Calculated properties

| Formula | System | Functional | Remark | Result |
|---|---|---|---|---|
| oxidative attack by H₂O₂ on the Si–H bond of SiH₂(OH)-H in water | with 3 more explicit water molecules and 1 mol dm⁻³ etchant, oxidation in more than one step, not the most favourable route found | ωB97M-V/SMD//B3LYP-D4 | this method missed its lab check; probably too high, as this functional overestimates saddles with a long O-O bond | free energy of activation ΔG_act (25 °C, max. rise from reactants or any prior minimum) 132.3 kJ mol⁻¹ |
| the aqueous cleavage of the Ge-O bond of Ge(OH)3-OGe(OH)3 (a cluster model of GeO2) by HF2⁻ | no further explicit waters, etchant at 1 mol/L, associative path | LC-ωPBE-D3(BJ)/SMD//B3LYP-D4 | this method missed its lab check; the vibrations don't confirm a saddle; with so few waters the barrier may be far off | free energy of activation ΔG_act (25 °C, max. rise from reactants or any prior minimum) 33.8 kJ mol⁻¹; log10 k (Eyring, per bond, k in s⁻¹, 25 °C, 1 M etchant) 6.9 |
| Si–O bond scission of SiF₂–O by HF together with the H₃O⁺ cation in water, cyclic SiF₂O(SiH₂O) (cluster model for strained SiO₂) | 3 additional explicit water molecules, 1 M preassociated etchant, associative pathway | ωB97M-V/C-PCM//B3LYP-D4 | this method missed its lab check; rough, as its top isn't a saddle | free energy of activation ΔG_act (25 °C, max. rise from reactants or any prior minimum) 38.8 kJ mol⁻¹; log10 of the pseudo-first-order Eyring rate constant per bond in s⁻¹ at 25 °C and 1 mol/L preassociated etchant 6.0 |
| the aqueous cleavage of the Ge-N bond of GeF3-NHGe(OH)3 (a cluster model of the oxidised surface of a nitride of Ge) by H2O2 (keeping its O-O bond) | 3 further explicit waters, etchant at 1 mol/L, an alternative to the lowest path found, associative path | ωB97M-V/C-PCM//B3LYP-D4 | this method missed its lab check; rough, as a constrained structure stands in for a saddle | free energy of activation ΔG_act (25 °C, max. rise from reactants or any prior minimum) 51.1 kJ mol⁻¹ |
| splitting of SiF₃-OH at its Si-O bond by H₂PO₄⁻ dissolved in water | with 3 extra explicit water molecules and 1 M etchant, via an associative route | r2SCAN-D4/SMD//B3LYP-D4 | this method missed its lab check | free energy of activation ΔG_act (25 °C, max. rise from reactants or any prior minimum) 42.2 kJ mol⁻¹; log10 k (Eyring, per bond, k in s⁻¹, 25 °C, 1 M etchant) 5.4 |
| NH₂O⁻-mediated scission of the Si–As bond in SiH₂(OH)–AsH₂ in water (Si:As cluster model) | with 3 extra explicit water molecules and 1 M etchant, via an associative route | PBE0-D3(BJ)/SMD//B3LYP-D4 | this method missed its lab check | free energy of activation ΔG_act (25 °C, max. rise from reactants or any prior minimum) 36.4 kJ mol⁻¹; log10 k (Eyring, per bond, k in s⁻¹, 25 °C, 1 M etchant) 6.4 |
| W–O bond cleavage in WO₂(OH)-OWO₂OH (a cluster model of WO₃) by OH⁻ in aqueous solution | 1 M etchant, +4 explicit H2O, hydrolytic cleavage | LC-ωPBE-D3(BJ)/SMD//B3LYP-D4 | this method missed its lab check; the metal has fewer neighbors than in many solids, so may react far more easily than its film; the metal may hold too few waters; ωB97M-V's barriers on metals are below measured ones; forms with a further bridge, which can be much lower, were left out | free energy of activation ΔG_act (25 °C, max. rise from reactants or any prior minimum) 45.0 kJ mol⁻¹; log10 k (Eyring, per bond, k in s⁻¹, 25 °C, 1 M etchant) 4.9 |
| Si–O bond cleavage in Si(OH)₂F-OSiH₃ (a cluster model of SiO₂) by F⁻ in aqueous solution | with 2 extra explicit water molecules and 1 M etchant, via an associative route | ωB97M-V/SMD//B3LYP-D4 | this method missed its lab check | free energy of activation ΔG_act (25 °C, max. rise from reactants or any prior minimum) 55.0 kJ mol⁻¹; log10 k (Eyring, per bond, k in s⁻¹, 25 °C, 1 M etchant) 3.2; Eyring log(k2/M⁻¹ s⁻¹) per bond at 25 °C and infinite dilution 5.9 |
| Si–Si bond scission in SiH₃-SiH₃ (Si cluster model) by aqueous HF₂⁻ | associative alternative to the lowest reaction path identified, at 1 M etchant with 6 more explicit waters | LC-ωPBE-D3(BJ)/SMD//B3LYP-D4 | this method missed its lab check | free energy of activation ΔG_act (25 °C, max. rise from reactants or any prior minimum) 115.1 kJ mol⁻¹ |
| the aqueous oxidation of the Si-Si bond of Si(SiH3)2F-SiH3 (a cluster model of silicon) by H2O2 with HF | 3 further explicit waters, etchant at 1 mol/L, its parts already together, multistep oxidation | LC-ωPBE-D3(BJ)/SMD//B3LYP-D4 | this method missed its lab check | free energy of activation ΔG_act (25 °C, max. rise from reactants or any prior minimum) 106.2 kJ mol⁻¹; log10 of the pseudo-first-order Eyring rate constant per bond in s⁻¹ at 25 °C and 1 mol/L preassociated etchant -5.8 |
| SiH(NH₂)₂-H + HO₂⁻ reaction in water oxidizing the Si-H bond (cluster model of hydrogen-rich nitride or polysilazane) | 3 more waters included explicitly, 1 mol dm⁻³ etchant, oxidation proceeds stepwise | ωB97M-V/SMD//B3LYP-D4 | this method missed its lab check; probably overstates the barrier, as another protonated group would leave first; probably too high, as this functional overestimates saddles with a long O-O bond | free energy of activation ΔG_act (25 °C, max. rise from reactants or any prior minimum) 73.4 kJ mol⁻¹; log10 k (Eyring, per bond, k in s⁻¹, 25 °C, 1 M etchant) -0.1 |
| aqueous reaction Si(NH₂)₃-NH₂ + HF₂⁻ (Si–N scission, SiN_x cluster model) | 1 extra explicit H2O, 1 M etchant, associative mechanism | DLPNO-CCSD(T)/CBS//B3LYP-D4 plus ωB97M-V/SMD solvation | this method missed its lab check; with so few waters the barrier may be far off; ωB97M-V's Si-N barriers are far below those from measured etch rates | free energy of activation ΔG_act (25 °C, max. rise from reactants or any prior minimum) 63.4 kJ mol⁻¹; log10 k (Eyring, per bond, k in s⁻¹, 25 °C, 1 M etchant) 1.7 |
| Si-H bond cleavage of cluster Si(GeH₃)₃-H (SiGe model) by H2O(aq) helped by H₃PO₄ | microsolvated by 3 additional H2O, c(etchant) = 1 mol/L, direct path without an adduct | LC-ωPBE-D3(BJ)/SMD//B3LYP-D4 | this method missed its lab check | free energy of activation ΔG_act (25 °C, max. rise from reactants or any prior minimum) 142.7 kJ mol⁻¹; log10 k (Eyring, per bond, k in s⁻¹, 25 °C, 1 M etchant) -12.2 |
| the aqueous cleavage of the B-O bond of B(OH)2-OSi(OH)3 (a cluster model of borosilicate glass) by acid hydrolysis with H3O⁺ | 4 further explicit waters, etchant at 1 mol/L, an alternative to the lowest path found, associative path | r2SCAN-D4/SMD//B3LYP-D4 | this method missed its lab check; probably too high, as the hydronium must stay beside the bond | free energy of activation ΔG_act (25 °C, max. rise from reactants or any prior minimum) 59.5 kJ mol⁻¹ |
| the aqueous cleavage of the Si-Sb bond of SiH2(OH)-SbH2 (a cluster model of antimony-doped silicon) by HF2⁻ with NH4⁺ | 3 further explicit waters, etchant at 1 mol/L, its parts already together, associative path | LC-ωPBE-D3(BJ)/SMD//B3LYP-D4 | this method missed its lab check | free energy of activation ΔG_act (25 °C, max. rise from reactants or any prior minimum) 47.6 kJ mol⁻¹; log10 of the pseudo-first-order Eyring rate constant per bond in s⁻¹ at 25 °C and 1 mol/L preassociated etchant 4.5 |
| Ga–As bond cleavage in GaCl₂(H₂O)-AsH₂ (a cluster model of GaAs) by OH⁻ in aqueous solution | +3 explicit H2O, [etchant] = 1 mol/L, alternative to the lowest-barrier path, hydrolytic | PBE0-D3(BJ)/SMD//B3LYP-D4 | this method missed its lab check; the metal has fewer neighbors than in many solids, so may react far more easily than its film; the metal may hold too few waters; ωB97M-V's barriers on metals are below measured ones | free energy of activation ΔG_act (25 °C, max. rise from reactants or any prior minimum) 111.3 kJ mol⁻¹ |
| the aqueous cleavage of the In-O bond of InCl2(H2O)-OIn(OH)2(H2O) (a cluster model of In2O3) by H2O2 (keeping its O-O bond) | 3 further explicit waters, etchant at 1 mol/L, a path on which the metal first binds the new group | LC-ωPBE-D3(BJ)/SMD//B3LYP-D4 | this method missed its lab check; the metal has fewer neighbors than in many solids, so may react far more easily than its film; the metal may hold too few waters; ωB97M-V's barriers on metals are below measured ones; forms with a further bridge, which can be much lower, were left out | free energy of activation ΔG_act (25 °C, max. rise from reactants or any prior minimum) 35.9 kJ mol⁻¹; log10 k (Eyring, per bond, k in s⁻¹, 25 °C, 1 M etchant) 6.5 |
| cleavage of the Si–Si bond in the Si cluster model SiH₂(SiH₃)-SiH₃ by HF in water | associative alternative to the lowest reaction path identified, at 1 M etchant with 4 more explicit waters | ωB97M-V/C-PCM//B3LYP-D4 | this method missed its lab check | free energy of activation ΔG_act (25 °C, max. rise from reactants or any prior minimum) 116.1 kJ mol⁻¹ |
| aqueous reaction Si(NH₂)(OH)₂-NH₂ + H₂F₃⁻ (Si–N scission, SiN_x cluster model) | with 3 extra explicit water molecules and 1 M etchant, via an associative route | LC-ωPBE-D3(BJ)/SMD//B3LYP-D4 | this method missed its lab check; ωB97M-V's Si-N barriers are far below those from measured etch rates | free energy of activation ΔG_act (25 °C, max. rise from reactants or any prior minimum) 35.3 kJ mol⁻¹; log10 k (Eyring, per bond, k in s⁻¹, 25 °C, 1 M etchant) 6.6 |